formula; space group; theory; mh* (ab plane) [m0]; hole effective mass along the c axis [m0]
Na5I4Br; I4/mmm; r²SCAN+rVV10; 1.6; 11